compound & space group & method & density [g/cm^3] & average nearest-neighbour interatomic distance [Å] & unit-cell edge length a [Å] & length of lattice vector b [Å] & c [Å] & β (conventional cell) [degrees] \\
\hline
Mg6SeSTe4 & C2/m & DFT-HSE06 & 4.496 & 2.823 & 21.09 & 4.057 & 7.025 & 109.4 \\